DFT results

Ru (0001), bare, reaction HfCp(NMe2)3 → Hf(C5H5)(NMe2)2* + NMe2* (HfCp(NMe2)3 = (cyclopentadienyl)tris(dimethylamido)hafnium) at a full inhibitor layer of 1-hexyne (bound by BuCCH → C6H9* + ½ H2; 6.3 per nm²), A = 1.57 nm², P = 10 Pa / transition-state theory on optB88-vdW//r2SCAN+rVV10 (remark: not checked against measurements; a surface atom is drawn up, over an unknown barrier; from a constrained structure, not a true saddle; with estimated vibrations) / log10 of the rate constant from the adsorbed state in s⁻¹ at 250 °C: -80.4